DFT results

[r2SCAN+rVV10] free-standing (111) slab of polar orthorhombic (Pca21) ZrO2 with 5 cation layers, P ∥ c, 1 H2O(ads) per face, 46 Å² cell (remark: not checked against measurements; it may have no barrier to the lower form; only metastable): mean cation q_Bader (cation layer 1 from the +P face) = 2.66 e, mean cation q_Bader (cation layer 2 from the +P face) = 2.68 e, mean cation q_Bader (cation layer 3 from the +P face) = 2.68 e, mean cation q_Bader (cation layer 4 from the +P face) = 2.68 e, mean cation q_Bader (cation layer 5 from the +P face) = 2.67 e